Computed values

monoclinic C16H10HgN4S4 (C2) | DFT-r2SCAN | r2SCAN gap without the coupling 2.70 eV
C6H4O2NCl (P-1) | DFT-r2SCAN | r2SCAN gap without the coupling 3.65 eV
rhombohedral Rb2CdSnCl6 (R-3) | DFT-r2SCAN | r2SCAN gap without the coupling 2.46 eV
monoclinic Zn7Sb2O12 (C2/c) | DFT-r2SCAN | r2SCAN gap without the coupling 1.36 eV
Rb7O2BrCl2 (Imm2) | DFT-r2SCAN | r2SCAN gap without the coupling 1.24 eV
tetragonal AgCuIn2S4 (I-42m) | DFT-r2SCAN | r2SCAN gap without the coupling 0.31 eV
Fr2AuAsCl6 (Fm-3m) | DFT-r2SCAN | r2SCAN gap without the coupling 0.23 eV
tetragonal Ag2HfF6 (P42/mnm) | DFT-r2SCAN | r2SCAN gap without the coupling 2.73 eV
tetragonal Cs2TlCd2Cl7 (I4/mmm) | DFT-r2SCAN | r2SCAN gap without the coupling 3.22 eV
monoclinic PdSb2S4 (P21/c) | DFT-r2SCAN | r2SCAN gap without the coupling 0.81 eV
rhombohedral C18H6Ca3O12 (R-3) | DFT-r2SCAN | r2SCAN gap without the coupling 3.73 eV
rhombohedral Li2HgZnCl6 (R3) | DFT-r2SCAN | r2SCAN gap without the coupling 2.77 eV
monoclinic RbCeS2Cl (P21/m) | DFT-r2SCAN | r2SCAN gap without the coupling 1.34 eV
monoclinic KNa4BiO5 (C2/m) | DFT-r2SCAN | r2SCAN gap without the coupling 1.31 eV
monoclinic Ba6PtO5 (C2/m) | DFT-r2SCAN | r2SCAN gap without the coupling 2.51 eV
C5H12N2O3 (P2/c) | DFT-r2SCAN | r2SCAN gap without the coupling 5.83 eV
BaPdHfSe3 (Cmcm) | DFT-r2SCAN | r2SCAN gap without the coupling 0.11 eV
orthorhombic Rb2AsP2 (Fmmm) | DFT-r2SCAN | r2SCAN gap without the coupling 0.87 eV
tetragonal KCaHF2 (P4/mmm) | DFT-r2SCAN | r2SCAN gap without the coupling 4.99 eV
monoclinic C14H15BrN2O2 (C2) | DFT-r2SCAN | r2SCAN gap without the coupling 3.03 eV
tetragonal K3BeH5 (I4/mcm) | DFT-r2SCAN | r2SCAN gap without the coupling 4.35 eV
orthorhombic Li3Y3ZrO8 (C222) | DFT-r2SCAN | r2SCAN gap without the coupling 4.90 eV
kolbeckite (ScPO4·2H2O) | DFT-r2SCAN | r2SCAN gap without the coupling 5.60 eV
orthorhombic MgZnSe2 (Pmc21) | DFT-r2SCAN | r2SCAN gap without the coupling 2.55 eV
K2Ni3S4 (Fmmm) | DFT-r2SCAN | r2SCAN gap without the coupling 0.92 eV
monoclinic UO2(HSO4)2 (P21/c) | DFT-r2SCAN | r2SCAN gap without the coupling 2.89 eV
tetragonal Al2BiAs (I-42d) | DFT-r2SCAN | r2SCAN gap without the coupling 1.22 eV
monoclinic SbO(AsO4) (C2/c) | DFT-r2SCAN | r2SCAN gap without the coupling 2.87 eV
monoclinic SrYAgTe3 (P21/m) | DFT-r2SCAN | r2SCAN gap without the coupling 0.89 eV
monoclinic C12H8FeN10 (C2/m) | DFT-r2SCAN | r2SCAN gap without the coupling 1.59 eV
kyanite-type Al2GeO5 (P-1) | DFT-r2SCAN | r2SCAN gap without the coupling 4.86 eV
orthorhombic LiAgCaCl4 (Imma) | DFT-r2SCAN | r2SCAN gap without the coupling 3.88 eV